We ran EAM (force field) on CoNiAg2 (space group P-6m2) (remark: without LO-TO splitting) and found that its highest optical phonon frequency at Γ is 234 1/cm. When KAu3S2 (space group R-3m) is calculated with MACE-MPA-0 (machine-learned potential) (remark: without LO-TO splitting), the highest optical phonon frequency at Γ is 197 1/cm. We ran GGA-PBEsol on Sr2PtAg (space group R3m) (remark: without LO-TO splitting) and found that its highest optical phonon frequency at Γ is 174 1/cm. When LiCrTe2 (space group P-3m1) is calculated with WC (remark: without LO-TO splitting), the highest optical phonon frequency at Γ is 279 1/cm. We ran SevenNet-0 (machine-learned potential) on Zn5SeTe4 (space group I-4) (remark: without LO-TO splitting) and found that its highest optical phonon frequency at Γ is 172 1/cm. We ran r²SCAN on Ti3Te2Se (space group R32) (remark: without LO-TO splitting) and found that its highest optical phonon frequency at Γ is 285 1/cm. When MgTaRuIr (space group F-43m) is calculated with GGA-PBEsol (remark: without LO-TO splitting), the highest optical phonon frequency at Γ is 336 1/cm. We ran HSE on Au2CuSn (space group P4/mmm) (remark: without LO-TO splitting) and found that its highest optical phonon frequency at Γ is 140 1/cm. When ZrCrN2 (space group P-6) is calculated with PET-OMat-S (machine-learned potential) (remark: without LO-TO splitting), the highest optical phonon frequency at Γ is 662 1/cm. We ran MACE-MPA-0 (machine-learned potential) on AgCSe3 (space group R-3c) (remark: doubtful: it relaxed to a cell whose proportions differ from the given one's by over 8%; without LO-TO splitting) and found that its highest optical phonon frequency at Γ is 583 1/cm. We ran MACE-MPA-0 (machine-learned potential) on Y3Ni4Ge4 (space group Immm) (remark: without LO-TO splitting) and found that its highest optical phonon frequency at Γ is 228 1/cm. We ran GGA-PBEsol on TlUF6 (space group R-3) (remark: without LO-TO splitting) and found that its highest optical phonon frequency at Γ is 589 1/cm. When rock-salt yttrium monoselenide (space group Fm-3m) is calculated with WC (remark: without LO-TO splitting), the highest optical phonon frequency at Γ is 213 1/cm. We ran MACE-MPA-0 (machine-learned potential) on Fe4IrCuGe2 (space group P-4m2) (remark: without LO-TO splitting) and found that its highest optical phonon frequency at Γ is 224 1/cm. We ran SevenNet-l3i5 (machine-learned potential) on Sn2HgSeTe2 (space group I4/mmm) (remark: without LO-TO splitting) and found that its highest optical phonon frequency at Γ is 161 1/cm. We ran SevenNet-l3i5 (machine-learned potential) on GdGa2Sb (space group P4/mmm) (remark: without LO-TO splitting) and found that its highest optical phonon frequency at Γ is 113 1/cm. When Al2SbAs (space group R-3m) is calculated with PET-OMat-S (machine-learned potential) (remark: without LO-TO splitting), the highest optical phonon frequency at Γ is 374 1/cm. When HfNbSnS6 (space group R3) is calculated with r2SCAN+rVV10 (remark: without LO-TO splitting), the highest optical phonon frequency at Γ is 345 1/cm. When TiWNi2Al4 (space group Pmm2) is calculated with PET-OMat-S (machine-learned potential) (remark: without LO-TO splitting), the highest optical phonon frequency at Γ is 377 1/cm. When C6H8F4Hg2N2 (space group P-1) is calculated with PET-MAD-S 1.6+D3(BJ) (machine-learned potential) (remark: without LO-TO splitting), the highest optical phonon frequency at Γ is 3196 1/cm. When Ge3Si (space group P21/m) (+2% biaxial strain in the (001) plane, other dimensions held) is calculated with r²SCAN (remark: without LO-TO splitting), the highest optical phonon frequency at Γ is 448 1/cm. We ran r²SCAN on RuNi2Ga (space group P4/mmm) (remark: doubtful; without LO-TO splitting) and found that its highest optical phonon frequency at Γ is 267 1/cm. We ran rVV10 on C5H8NO3PS (space group P21/c) (at 3 GPa) (remark: without LO-TO splitting) and found that its highest optical phonon frequency at Γ is 3155 1/cm. We ran Stillinger-Weber (force field) on HgZn3S2Te2 (space group R3m) (remark: without LO-TO splitting) and found that its highest optical phonon frequency at Γ is 438 1/cm.